Crystal, Space group, Theory, Calculated minimum vertical gap between the valence and conduction bands [eV]
Bi₂Mg₂Ba, No. 164, DFT-HSE06, 1.06